{"compound": "MgHf3Mo", "space_group": "P3", "method": "r2SCAN", "crystal density [g/cm3]": 10.40, "signed distance to the hull of all other phases (positive above) [meV per atom]": 27, "E_coh [eV atom⁻¹]": 5.31, "density of states at the Fermi level [per eV per atom]": 0.55}
{"compound": "CoAlB", "space_group": "Pnma", "method": "r2SCAN", "crystal density [g/cm3]": 5.57, "signed distance to the hull of all other phases (positive above) [meV per atom]": 70, "E_coh [eV atom⁻¹]": 5.13, "density of states at the Fermi level [per eV per atom]": 0.38}
{"compound": "GeNCl", "space_group": "Pca21", "system": "nonmagnetic calculation", "method": "r2SCAN+rVV10", "crystal density [g/cm3]": 3.47, "E_coh [eV atom⁻¹]": 4.01}
{"compound": "sodium alanate (NaAlH4)", "space_group": "Imma", "method": "r2SCAN", "crystal density [g/cm3]": 1.18, "signed distance to the hull of all other phases (positive above) [meV per atom]": 17, "E_coh [eV atom⁻¹]": 2.53, "experimental value": "NaAlH4 (I41/a): density = 1.251 g/cm³"}
{"compound": "Li16FeTi6NbSi8O39(O2)", "space_group": "Pm", "method": "r2SCAN", "crystal density [g/cm3]": 3.20, "signed distance to the hull of all other phases (positive above) [meV per atom]": 26, "E_coh [eV atom⁻¹]": 5.79}
{"compound": "WFe", "space_group": "Cmmm", "method": "r2SCAN", "crystal density [g/cm3]": 14.36, "signed distance to the hull of all other phases (positive above) [meV per atom]": 198, "E_coh [eV atom⁻¹]": 6.12, "density of states at the Fermi level [per eV per atom]": 0.65}
{"compound": "Ru3P4", "space_group": "P-6m2", "method": "r2SCAN+rVV10", "crystal density [g/cm3]": 6.74, "signed distance to the hull of all other phases (positive above) [meV per atom]": 289, "E_coh [eV atom⁻¹]": 5.27, "density of states at the Fermi level [per eV per atom]": 0.48}
{"compound": "Co3In3P4", "space_group": "Pm", "method": "r2SCAN+rVV10", "crystal density [g/cm3]": 6.61, "signed distance to the hull of all other phases (positive above) [meV per atom]": 57, "E_coh [eV atom⁻¹]": 4.04, "density of states at the Fermi level [per eV per atom]": 0.35}
{"compound": "Cu2ZnO4", "space_group": "I41/a", "method": "r2SCAN+U", "crystal density [g/cm3]": 6.30, "signed distance to the hull of all other phases (positive above) [meV per atom]": 115}
{"compound": "Ga2V3S6", "space_group": "P-3m1", "method": "r2SCAN", "crystal density [g/cm3]": 3.88, "signed distance to the hull of all other phases (positive above) [meV per atom]": 11, "E_coh [eV atom⁻¹]": 4.50}
{"compound": "Y2VTe5", "space_group": "Pbcm", "method": "r2SCAN+rVV10", "crystal density [g/cm3]": 6.23, "signed distance to the hull of all other phases (positive above) [meV per atom]": 79, "E_coh [eV atom⁻¹]": 4.45, "density of states at the Fermi level [per eV per atom]": 0.26}
{"compound": "HfFe4P2", "space_group": "P42/mnm", "method": "r2SCAN", "crystal density [g/cm3]": 8.71, "E_coh [eV atom⁻¹]": 5.11, "density of states at the Fermi level [per eV per atom]": 0.563}